DFT results

When Re1 Se4 Zr1 (space group P-6m2) (+2.4% uniaxial strain along [11-20], other dimensions held) is calculated with rev-vdW-DF2, the density of states within about 0.2 eV of the Fermi level is 0.586 states/eV per atom.